First-principles data

* Ba2ScO3Cl (P4/nmm, No. 129): r²SCAN E_f -3.31 eV per atom
* MnRhSn4 (I422, No. 97): r²SCAN E_f -0.16 eV per atom
* ZnSc2Te4 (Fd-3m, No. 227): r2SCAN+rVV10 E_f -1.17 eV per atom
* C7H14N4O3 (P-1, No. 2): r2SCAN+rVV10 E_f -0.43 eV per atom
* ilmenite AgSbO3 (R-3): r²SCAN E_f -1.13 eV per atom
* La8CoRh2Pt (P2/m, No. 10): r²SCAN E_f -0.49 eV per atom
* BaPd2SbAs (I4/mmm, No. 139): r²SCAN E_f -0.86 eV per atom
* Cr3NiAs4 (P2/m, No. 10): r²SCAN E_f -0.34 eV per atom
* Sc6PtGe2Se3 (C2/m, No. 12): r²SCAN E_f -1.41 eV per atom
* BaMnIrAs2 (I-4m2, No. 119): r²SCAN E_f -0.80 eV per atom
* CaPdSi3 (I4mm, No. 107): r²SCAN E_f -0.52 eV per atom
* Na3Sr(BO3)2 (P-3m1, No. 164): r²SCAN E_f -2.31 eV per atom
* K3Y2AcO6 (C2/m, No. 12): r²SCAN E_f -2.90 eV per atom
* ScMg5Cu6 (Cmmm, No. 65): r²SCAN E_f -0.09 eV per atom
* La3Ni2Ga2 (Pbcm, No. 57): r²SCAN E_f -0.53 eV per atom
* La6FeGe2 (P-62m): r²SCAN E_f -0.47 eV per atom